Simulation summary

Within LDA, Na2AgPbCl6 [R3] is found to have a density of states within about 0.4 eV of the Fermi level of 0.306 states/eV per atom.